{"formula": "In₂Sc₃Se₆", "sg": "C2/m, no. 12", "case": "(010) surface, 11.5 Å film", "xc": "HSE06", "remark": "doubtful: it includes the strain energy of another functional's geometry", "specific surface energy [J m-2]": 0.67}
{"formula": "Al₂PdFe", "sg": "P4/mmm, no. 123", "case": "(110) surface, 8.3 Å film", "xc": "BEEF-vdW", "density of states within about 0.2 eV of the Fermi energy [states/eV per atom]": 0.655, "spin polarization near the Fermi level [%]": -27.11, "maximum spin magnetic moment on a single atom [μ_B]": 1.590}